Computed values

MgZn2O3 (R3) | DFT (PBEsol) | formation energy per atom: -1.86 eV/atom
GeTiO3, nanosheet | MACE-MPA-0 (machine-learned potential) | formation energy per atom: -2.41 eV/atom
matlockite-type PbFBr | vdW-DF | formation energy per atom: -1.96 eV/atom
CsLaZnTe3 (Cmcm) | PET-MAD-S 1.6 (machine-learned potential) | formation energy per atom: -1.40 eV/atom
scandium bismuth aluminum oxide ScBi2AlO6 (R3) | DFT (r2SCAN) (remark: doubtful: it includes the strain energy of another functional's geometry) | formation energy per atom: -2.45 eV/atom
MgCdZn2Si2O8 (C2) | DFT (LDA) (remark: doubtful: it includes the strain energy of another functional's geometry) | formation energy per atom: -2.47 eV/atom
sodium barium bismuth phosphide Na3Ba3Bi2P (P-6) | SevenNet-l3i5 (machine-learned potential) | formation energy per atom: -0.77 eV/atom
PbScAlSnO6 (R3) | SevenNet-0 (machine-learned potential) | formation energy per atom: -2.29 eV/atom
LiFe6Si4 (R-3m) | LAK (remark: doubtful: it includes the strain energy of another functional's geometry) | formation energy per atom: -0.01 eV/atom
NaAuF4 (sodium tetrafluoroaurate) (I4/mcm) | DFT (LDA) (remark: doubtful: it includes the strain energy of another functional's geometry) | formation energy per atom: -1.88 eV/atom
BaSrTi2O6 (BST50) (P4/mmm) | SevenNet-0 (machine-learned potential) | formation energy per atom: -3.15 eV/atom
intermetallic RuIr (R-3m) | DFT (LDA) (remark: doubtful: it includes the strain energy of another functional's geometry) | formation energy per atom: 0.01 eV/atom
intermetallic Mg4CoNi (C222) | DFT (PBEsol) | formation energy per atom: -0.01 eV/atom
PdTe2 (Pa-3) | DFT (PBEsol) | formation energy per atom: -0.33 eV/atom; vs lab value: PdTe2 (P-3m1): formation enthalpy = -75.75 kJ/mol (298.15 K, solution calorimetry)
ScSbSe2Te (R3m) | DFT (LDA) (remark: doubtful: it includes the strain energy of another functional's geometry) | formation energy per atom: -0.91 eV/atom
Zn2SnSiN4 (Pc) | PET-OMAD-S (machine-learned potential) | formation energy per atom: -0.46 eV/atom